[r2SCAN meta-GGA] Zr₃Zn₃N (Fd3̄m): current spin polarization P (majority minus minority) = 0.00 %, lowest intraband plasma frequency over all polarization directions = 1.92 eV, largest plasma energy ħω_p along any direction = 1.92 eV, ρλ figure of merit = 31.6 10⁻¹⁶ Ω m², resistivity times electron mean free path along the axis where the product is smallest = 31.6 10⁻¹⁶ Ω m², resistivity scaling figure of merit ρ_0 × λ (worst axis) = 31.6 10⁻¹⁶ Ω m²
[r2SCAN meta-GGA] Mo₅B₃ (I4/mcm): current spin polarization P (majority minus minority) = 0.00 %, lowest intraband plasma frequency over all polarization directions = 5.37 eV, largest plasma energy ħω_p along any direction = 5.96 eV, ρλ figure of merit = 9.0 10⁻¹⁶ Ω m², resistivity times electron mean free path along the axis where the product is smallest = 8.2 10⁻¹⁶ Ω m², resistivity scaling figure of merit ρ_0 × λ (worst axis) = 9.4 10⁻¹⁶ Ω m²
[r2SCAN meta-GGA] SnTa₃S₆ (P6₃/mcm): current spin polarization P (majority minus minority) = 0.00 %, lowest intraband plasma frequency over all polarization directions = 0.57 eV, largest plasma energy ħω_p along any direction = 2.86 eV, ρλ figure of merit = 37.8 10⁻¹⁶ Ω m², resistivity times electron mean free path along the axis where the product is smallest = 25.8 10⁻¹⁶ Ω m², resistivity scaling figure of merit ρ_0 × λ (worst axis) = 607.3 10⁻¹⁶ Ω m²
[r2SCAN+rVV10] Pd5Te (C2/m): current spin polarization P (majority minus minority) = 0.00 %, RMS Fermi velocity v_F,rms = 3.79 10⁵ m/s, lowest intraband plasma frequency over all polarization directions = 2.94 eV, ρλ figure of merit = 16.5 10⁻¹⁶ Ω m², resistivity times electron mean free path along the axis where the product is smallest = 13.5 10⁻¹⁶ Ω m², resistivity scaling figure of merit ρ_0 × λ (worst axis) = 22.2 10⁻¹⁶ Ω m²
[r2SCAN meta-GGA] Y₃TaN₄ (Cmmm): current spin polarization P (majority minus minority) = 0.00 %, lowest intraband plasma frequency over all polarization directions = 4.80 eV, largest plasma energy ħω_p along any direction = 5.38 eV, ρλ figure of merit = 15.4 10⁻¹⁶ Ω m², resistivity times electron mean free path along the axis where the product is smallest = 14.1 10⁻¹⁶ Ω m², resistivity scaling figure of merit ρ_0 × λ (worst axis) = 17.1 10⁻¹⁶ Ω m²
[r2SCAN meta-GGA] Ta₄Nb₂C₅ (C2/m): current spin polarization P (majority minus minority) = 0.00 %, lowest intraband plasma frequency over all polarization directions = 3.31 eV, largest plasma energy ħω_p along any direction = 4.12 eV, ρλ figure of merit = 17.1 10⁻¹⁶ Ω m², resistivity times electron mean free path along the axis where the product is smallest = 14.6 10⁻¹⁶ Ω m², resistivity scaling figure of merit ρ_0 × λ (worst axis) = 22.8 10⁻¹⁶ Ω m²
[r2SCAN+rVV10] SbSe2 (P-3m1): current spin polarization P (majority minus minority) = 0.00 %, RMS Fermi velocity v_F,rms = 5.29 10⁵ m/s, lowest intraband plasma frequency over all polarization directions = 2.95 eV, ρλ figure of merit = 19.4 10⁻¹⁶ Ω m², resistivity times electron mean free path along the axis where the product is smallest = 16.8 10⁻¹⁶ Ω m², resistivity scaling figure of merit ρ_0 × λ (worst axis) = 27.9 10⁻¹⁶ Ω m²
[r2SCAN meta-GGA] La₂CdN (Cmcm): current spin polarization P (majority minus minority) = 0.00 %, lowest intraband plasma frequency over all polarization directions = 1.88 eV, largest plasma energy ħω_p along any direction = 3.64 eV, ρλ figure of merit = 22.7 10⁻¹⁶ Ω m², resistivity times electron mean free path along the axis where the product is smallest = 16.8 10⁻¹⁶ Ω m², resistivity scaling figure of merit ρ_0 × λ (worst axis) = 58.5 10⁻¹⁶ Ω m²